DFT results

GaN, F(N)–Mn(Ga), charge +2, spin 2, about Cs symmetry, nucleus: Ga with 4 N at 1.93 to 1.97 Å, 3.02 Å from the atom with the most spin, mean of 2 alike
functional: hybrid DFT (HSE06)
remark: the isotropic part lacks core polarization
Fermi contact term for ⁶⁹Ga: 12.4 MHz
anisotropic part (A∥ − a_iso)/2 of the ⁶⁹Ga hyperfine interaction: 1.14 MHz

zinc-blende GaP in F-43m, W on Ga's site, charge +1, spin 1, about Td symmetry, nucleus: Ga with 4 P at 2.36 to 2.37 Å, 7.71 Å from the atom with the most spin, mean of 12 alike
functional: DD-PBE0 on HSE06 geometries
remark: the isotropic part lacks core polarization
Fermi contact term for ⁶⁹Ga: 2.50 MHz
anisotropic part (A∥ − a_iso)/2 of the ⁶⁹Ga hyperfine interaction: 0.23 MHz

monoclinic Ga2O3, point defect Re(Ga), charge +2, spin 1, on the Ga site with 6 O at a mean 2.00 Å, about C1 symmetry, nucleus: Ga with 6 O at 1.90 to 2.12 Å, 3.13 Å from the atom with the most spin
functional: hybrid DFT (HSE06)
remark: the isotropic part lacks core polarization
Fermi contact term for ⁶⁹Ga: 65.4 MHz
anisotropic part (A∥ − a_iso)/2 of the ⁶⁹Ga hyperfine interaction: 2.22 MHz

zinc-blende GaAs in F-43m, Be on Ga's site next to a vacancy of As, charge +1, spin 1/2, about Cs symmetry, nucleus: Ga with 4 As at 2.45 to 2.47 Å, 4.04 Å from the atom with the most spin
functional: hybrid DFT (HSE06)
remark: this charge is never the stable one; the isotropic part lacks core polarization
Fermi contact term for ⁶⁹Ga: 66.5 MHz
anisotropic part (A∥ − a_iso)/2 of the ⁶⁹Ga hyperfine interaction: 4.85 MHz